Computed values

At the GGA-PBEsol level, Mg₃CaH₈ in Immm (under an applied pressure of 3 GPa) shows a directional harmonic mean hole mass ⟨1/mh*⟩⁻¹ of 0.777 m_e. According to r²SCAN, perovskite CdCsF₃ (remark: doubtful) has a directional harmonic mean hole mass ⟨1/mh*⟩⁻¹ of 0.976 m_e. According to r²SCAN, Pb₂KO₆I in Fm-3m (remark: doubtful) has a directional harmonic mean hole mass ⟨1/mh*⟩⁻¹ of 2.408 m_e. At the GGA-PBEsol level, moissanite-6H (SiC) (under biaxial strain of -1.2% in the (11-20) plane) shows a directional harmonic mean hole mass ⟨1/mh*⟩⁻¹ of 0.582 m_e, a strain energy of 5.157 meV/atom and a mean biaxial stress (tension positive) of -6.742 GPa. As measured, unstrained SiC (6H, P63mc) has a hole mass of 1 m_e. According to PBEsol+U, GeSi3O8 in P2/m has a directional harmonic mean hole mass ⟨1/mh*⟩⁻¹ of 1.242 m_e. According to TASK, Pb₃Cd₅Te₈ in Cm has a directional harmonic mean hole mass ⟨1/mh*⟩⁻¹ of 0.816 m_e. At the GGA-PBEsol level, a freestanding sheet of AsI₃ shows a directional harmonic mean hole mass ⟨1/mh*⟩⁻¹ of 0.848 m_e. According to LDA, Sn2BiNbO6 in Pmm2 (remark: doubtful) has a directional harmonic mean hole mass ⟨1/mh*⟩⁻¹ of 1.510 m_e.